Computed values

Compound & Space group & Case & Method & Remark & Conduction band minimum below the vacuum level [eV] & measured \\
\hline
CdZn3Te4 & Cm & (010) surface, 10.9 Å film & DFT (PBEsol) & - & 3.59 & - \\
trigonal BaNb$_{2}$O$_{8}$Zr (10-10) surface & P-3m1, no. 164 & film thickness 5.1 Å & TASK & - & 3.72 & - \\
wurtzite-derived Mg$_{2}$N$_{3}$Sb (100) surface & - & film thickness 15.4 Å & hybrid DFT (HSE06) & - & 2.83 & - \\
AcPtI & - & sheet & DFT (PBEsol) & - & 4.01 & - \\
Mg2CdS3 & Fdd2 & (010) surface, 12.1 Å film & DFT (r2SCAN) & - & 3.46 & - \\
Ga3Al2NP4 & - & (010) film, about 8 Å thick (on the ordered crystal's own axes), with As for the outermost P & DFT-LDA & - & 4.05 & - \\
RbHgF2Br & P21/m & (010) surface, 4.8 Å film & r²SCAN+D3(BJ)-ATM & - & 3.11 & - \\
cubic barium hexafluorosilicate (BaSiF$_{6}$) & Fm-3m, no. 225 & (001)-oriented surface, film thickness 12.8 Å & optB88-vdW & - & 2.08 & - \\
silicon ditelluride (SiTe$_{2}$) & - & 2D sheet & mBEEF & - & 3.63 & - \\
tetragonal CdCl$_{2}$F$_{2}$Rb$_{2}$ (100) surface & I4/mmm, no. 139 & film thickness 6.9 Å & DFT (r2SCAN) & - & 1.93 & - \\
MgZnS2 & I-42d & (110) surface, 3.9 Å film & BLYP & - & 2.64 & - \\
monoclinic CoITe & C2/m, no. 12 & 2D sheet, number of layers: 2 & DFT-LDA & - & 4.52 & - \\
silicon monosulfide (SiS) & - & 2D sheet & HSEsol & - & 4.61 & - \\
orthorhombic BeTe$_{2}$Zn (010) surface & Pmc2$_{1}$, no. 26 & film thickness 14.3 Å & r²SCAN+rVV10 & - & 3.16 & - \\
rhombohedral PSYZn & R-3m, no. 166 & 2D sheet, layer number N = 1 & r²SCAN+D3(BJ) & - & 5.02 & - \\
Ba$_{2}$CoN$_{2}$ & - & (001)-cut slab, about 13 Å thick, orientation given in the ordered crystal's axes, with carbon in place of the outermost nitrogen & PBEsol+SOC & - & 2.19 & - \\
K2Sn3Te5 & C2/m & (100) surface, 13.6 Å film & DFT-LDA & - & 3.56 & - \\
monoclinic silica (SiO$_{2}$) & P2$_{1}$/c, no. 14 & (001)-oriented surface, film thickness 12.3 Å & optB86b-vdW & - & 2.76 & SiO2 (amorphous): electron affinity 0.9 eV (298 K) \\
Br$_{6}$Tl$_{2}$Zr & - & (001)-cut slab, about 12 Å thick, orientation given in the ordered crystal's axes, with iodine in place of the outermost bromine & hybrid DFT (HSE06) & - & 3.62 & - \\
triclinic GaS$_{2}$ & P-1, no. 2 & 2D sheet, number of layers: 3 & r²SCAN+D3(BJ) & - & 3.82 & - \\
trigonal Al$_{2}$AsGa$_{2}$P$_{3}$ (11-20) surface & P3m1, no. 156 & film thickness 5.8 Å & DFT-LDA & - & 4.76 & - \\
tetragonal Cs$_{2}$I$_{4}$Te (101) surface & I4/mmm, no. 139 & film thickness 19.3 Å & r²SCAN+D3(BJ)-ATM & - & 3.33 & - \\
rhombohedral B$_{2}$Ga$_{3}$P$_{3}$Sb$_{2}$ (11-20) surface & R3m, no. 160 & film thickness 5.6 Å & r²SCAN+SOC & - & 4.66 & - \\
monoclinic Bi$_{2}$Ge$_{2}$O$_{7}$ (110) surface & C2/m, no. 12 & film thickness 5.7 Å & r²SCAN+D3(BJ) & - & 3.53 & - \\
Sn2Ge3SeTe4 & Imm2 & (010) surface, 12.0 Å film & DFT-LDA & - & 3.97 & - \\
orthorhombic Cd$_{3}$Mg$_{2}$Se$_{2}$Te$_{3}$ (010) surface & Imm2, no. 44 & film thickness 4.5 Å & DFT (PBEsol) & - & 3.70 & - \\
monoclinic As$_{2}$Be (100) surface & P2$_{1}$/c, no. 14 & film thickness 8.4 Å & DFT (r2SCAN) & - & 3.85 & - \\
orthorhombic AsCaLi (001) surface & Pnma, no. 62 & film thickness 11.8 Å & DFT (r2SCAN) & - & 1.62 & - \\
ordered WS$_{1.5}$Te$_{0.5}$ & - & 2D sheet & DFT (PBEsol) & doubtful & 4.23 & - \\
Ba2Si & Pnma & (001) surface, 14.9 Å film & HSE12s & - & 1.83 & - \\
orthorhombic As$_{2}$BaMgSr (110) surface & Cmc2$_{1}$, no. 36 & film thickness 13.1 Å & hybrid DFT (HSE06) & - & 1.75 & - \\
triclinic Ag$_{2}$F$_{8}$PdSn (110) surface & P-1, no. 2 & film thickness 7.5 Å & DFT (PBEsol) & - & 5.68 & - \\